Simulation summary

Q: What does BEEF-vdW on rescaled rev-vdW-DF2 geometries give for substitutional I on one Si site 3.0 Å below the Si-terminated NiSi2(111) surface (remark: the same calculation in rev-vdW-DF2 missed its lab check on pure metals; a whole plane shifted sideways, so it may depend on the slab's size)?
A: The reaction energy for substituting I for Si, consuming HI(g) and yielding ½ H2(g) and Si(s) is 3.92 eV and the ΔE_seg (this site minus the equivalent site at 4.6 Å depth) is -0.12 eV.

Q: What does HSE06 + one-dimensional multiphonon theory give for La on the Hf site neighboring H in an interstitial position in monoclinic HfO2 (spin-polarized, total moment 1 μB at charge state +1 and 0 μB at charge state 0, not the lowest-energy structure but a metastable one at charge state 0) (remark: the host also self-traps holes; from an extrapolated curve; such values missed their lab check badly, and real capture can be far faster)?
A: The direct MPE hole capture cross section at 300 K (initial charge 0) is 4.6e-16 cm², the direct MPE hole capture cross section at 150 K (initial charge 0) is 3e-16 cm², the direct MPE hole capture cross section at 450 K (initial charge 0) is 5.9e-16 cm², the Cp (300 K, direct multiphonon capture, defect charge q = 0 before capture) is 3.1e-09 cm³/s and the Ea(σp) near 300 K, q = 0 before capture is 0.02 eV.